First-principles data

1. interstitial carbon impurity at the (011) twin interface in C54 TiSi2, solute coverage 0.88 nm⁻², axes a < b < c: RPBE (remark: not checked against measurements) segregation energy from the same sort of site in bulk TiSi2 (negative if bound) at the most stable site -0.13 eV
2. amorphous multicomponent oxide with In, Ga and Zn cations in a mole ratio of 1:1:2, In atom (bonded to 6 O; 3.46 Å from the defect) at interstitial H (charge -1; as H on metal; nearest metals Zn at 1.7 Å, In at 1.9 Å, Zn at 2.7 Å, Ga at 2.9 Å and Zn at 3.4 Å): r²SCAN (remark: not checked against measurements; a learned potential made the glass; usually not the lowest form at this charge; includes a lasting rearrangement of the glass; without the cell's charged background, about 0.2 eV higher per unit of positive charge; with the core hole its sign may differ) initial-state In 1s binding energy relative to the average for indium in the defect-free film -0.18 eV, initial-state ΔBE(In 1s) vs. the same atom without the defect 0.10 eV
3. fluorinated α-Al2O3(0001), with 15.3 bridging F per nm², recoil ejection of AlF from the surface, kick along the outward normal to the group AlF as a whole with ligands that it shared with its neighbours, which has 3 Al-O, 2 Al-F and 1 F-Al bonds to the surface and whose Al lies 0.84 Å below the highest atom, 1.37 nm² cell at 0 K, one trajectory after a recoil of 7.416 eV: r²SCAN molecular dynamics (remark: may be off, as the trajectory didn't conserve energy well) largest force drawing AlF back toward the surface 5.86 eV/Å, Δz(AlF) at peak force 0.420 Å, emission angle θ with respect to the surface normal as the AlF3 comes clear 28 degrees, lateral center-of-mass kinetic energy of AlF3 upon detachment from the surface 0.15 eV, internal kinetic energy E_kin,int of AlF3 on clearing the surface 0.84 eV, substrate kinetic energy as AlF3 escapes from the surface 0.67 eV
4. otherwise H-covered Si(110), band of the Ge-Si stretch of SiH2 bonded to Cl and Ge (mixed with the motion of the slab's own bonds; one mode per cell) at the reacting site before the step SiH2Cl* → SiH* + HCl(g) (at two bonded surface atoms (Ge-SiH2Cl and Ge-H)), 1.3 nm² cell: rev-vdW-DF2 average length of the stretching bonds 2.405 Å
5. bare TiN(100), reaction [C4H7O]* + MoCl5 → Cl* + [C4H7O]MoCl4* at a full inhibitor layer of butanal (bound by butanal → C4H7O* + ½ H2; 5.6 per nm²), 1.78 nm² cell: optB88-vdW//r²SCAN+rVV10 (remark: not checked against measurements; other bonds change too) ΔE_rxn (separated reactants → adsorbed products) -2.36 eV
6. Mo-site S in free-standing 2H-MoS2 single layer: rev-vdW-DF2 (remark: not checked against measurements) formation energy when neutral (from α-S and bcc Mo) 6.11 eV, zero-charge formation energy in Mo-rich growth conditions 7.45 eV, zero-charge formation energy in S-rich growth conditions 3.43 eV
7. amorphous InGaZnO4 surface bearing 6.9 OH groups per nm², reaction O-Ta(NMe2)4* + H2O → O-Ta(NMe2)3(OH)* + HNMe2 (co-reactant's ligand exchange; following O-H* + Ta(NMe2)5 → O-Ta(NMe2)4* + HNMe2; the grafted Ta is bonded to two O of the surface), 1.16 nm² surface cell: transition-state theory on HSE06-D3(BJ)//r²SCAN+rVV10 (remark: r2SCAN+rVV10 missed its lab check on barriers; a higher saddle may lie on the way; a lower path may exist; one patch of a glass that a learned potential made; the barrier may be largely the molecule's release from another site) base-10 logarithm of the per-site rate (s⁻¹, per free site) of barrier crossing from the gas at 1 Torr and 100 °C -7.4, base-10 logarithm of the per-site rate (s⁻¹, per free site) of barrier crossing from the gas at 1 Torr and 200 °C -5.5, base-10 logarithm of the per-site rate (s⁻¹, per free site) of barrier crossing from the gas at 1 Torr and 300 °C -4.3, base-10 logarithm of the per-site rate (s⁻¹, per free site) of barrier crossing from the gas at 1 Torr and 400 °C -3.5, log10 k_ads→TS (k in s⁻¹) at 100 °C -6.8, log10 k_ads→TS (k in s⁻¹) at 200 °C -2.6
8. amorphous multicomponent oxide with In, Ga and Zn cations in a mole ratio of 2:1:1, In atom (bonded to 5 O at 2.06 to 2.17 Å), defect-free quenched configuration #1: r²SCAN (remark: such values missed their lab check, which had only other elements; a learned potential made the glass) nuclear quadrupole interaction constant C_Q(¹¹⁵In) -169 MHz, η (EFG) 0.47
9. reaction of adsorbed NH3 with adsorbed O to form adsorbed NH2 and adsorbed OH on the Al-terminated (001) surface of θ-phase CuAl2: harmonic transition-state theory on optB88-vdW//rev-vdW-DF2 (remark: the same calculation in rev-vdW-DF2 missed its lab check on barriers) log₁₀(k1/s⁻¹), forward step, per site with θ = 1 for each adsorbed reactant, T = 200 °C 2.2, log₁₀(k1/s⁻¹), forward step, per site with θ = 1 for each adsorbed reactant, T = 300 °C 4.0, log₁₀(k1/s⁻¹), forward step, per site with θ = 1 for each adsorbed reactant, T = 400 °C 5.3, log₁₀(k_−1/s⁻¹), reverse step, per site with θ = 1 for each reacting adsorbate, T = 300 °C 7.5
10. butanal adsorbed on amorphous SiO2 with 4.1 Si-CH3 per nm², molecularly adsorbed at 0.69 per nm²: r²SCAN+rVV10 (remark: one small patch, and a learned potential made the glass; at best metastable, as a reacted form is lower in r2SCAN+rVV10) net atoms-in-molecules (Bader) charge on the adsorbate 0.00 e, vacuum level shift upon adsorption 0.18 eV
11. N on O's site in amorphous In-Ga-Zn oxide (In:Ga:Zn = 3:1:2), at an O site originally bonded to Zn at 1.94 Å, Ga at 1.95 Å, Zn at 2.06 Å, In at 2.24 Å, Fermi level at the conduction band minimum, against ½N2 and ½O2: DD-PBE0 (remark: a learned potential made the glass; not checked against measurements, and a related check on crystals missed; one site in one model; may include the glass's own relaxation) formation energy in charge state +1 5.27 eV, formation energy in charge state -1 3.11 eV
12. the reaction CH2CHCHCH2* + O* → CH2CHCCH2* + OH* on Mo(110): optB88-vdW//rev-vdW-DF2 (remark: not checked against measurements) reaction energy relative to isolated adsorbed species, without coadsorbate interactions 0.57 eV
13. one Br atom on defective freestanding ML h-BN (single V_B): HSE06-D3(BJ) on r²SCAN+rVV10 geometries (remark: r2SCAN+rVV10 missed the one such barrier measured; the atom probably desorbs more easily than it passes; partly strain, at r2SCAN+rVV10's lattice constant) penetration barrier through the sheet from the landing site 2.56 eV
14. Si-N cleavage reaction in silicon nitride wet etching by aqueous OH⁻ (model cluster Si(OH)3-NHSiH3), 3 additional explicit H₂O, etchant at 1 mol L⁻¹, associative reaction path: ωB97M-V/C-PCM//B3LYP-D4 (remark: this method missed its lab check) product-complex free energy at 25 °C, referenced to the free reactants -36.7 kJ mol⁻¹
15. Cu(P(CH3)3) moiety bound to the (111) face of elemental copper: r²SCAN+rVV10//rev-vdW-DF2 (remark: the same calculation in rev-vdW-DF2 missed its lab check) formation energy referenced to solid Cu and gas-phase CH4, PH3 and H2 0.55 eV
16. amorphous Ga2O3 (a-Ga2O3), O atom (neighbours Ga at 1.90 Å (which has 4 O), Ga at 1.91 Å (5 O), Ga at 1.95 Å (4 O); 2.4 Å from the defect) at interstitial H (charge 0; as H on metal; nearest metals Ga at 1.8 Å, Ga at 1.9 Å, Ga at 2.4 Å, Ga at 2.9 Å and Ga at 3.0 Å): LAK on r²SCAN geometries (remark: a learned potential made the glass; the structure isn't a minimum in HSE06; this form is never the stable one in HSE06) s-channel spin population in the atom's projector augmented-wave sphere 0.006 electrons, p-orbital spin population in the atom's PAW sphere 0.062 electrons